Crystal; Symmetry; Functional; Result
triclinic C12H14N4O3; P-1; r²SCAN+rVV10; "elastic stiffness constant C44 2.7 GPa; elastic stiffness constant C55 5.2 GPa; elastic stiffness constant C66 6.4 GPa; elastic stiffness constant C14 1.4 GPa; elastic stiffness constant C15 -1.4 GPa; elastic stiffness constant C16 1.6 GPa"
monoclinic Ca3GaN3; P21/c; DFT (r2SCAN); volume 14.8 Å3/atom
orthorhombic Rb2KGaSb2; Ibam; r²SCAN+rVV10; "Ga 4p orbital occupancy per atom 2.0; Sb 5s orbital occupancy per atom 1.6; centroid of the occupied Sb 5s PDOS (E_VBM = 0) -8.13 eV; Sb 5p orbital occupancy per atom 4.2; centroid of the occupied Sb 5p PDOS (E_VBM = 0) -1.14 eV"
monoclinic LaZrTa3O11; C2; r²SCAN shifted to the HSE06 gap; "zero-frequency electronic refractive index 2.08; high-frequency relative permittivity 4.33; n at 589 nm 2.13; Δn(λ → ∞) 0.011; birefringence value (Δn) at λ = 589 nm 0.012; Abbe number 32"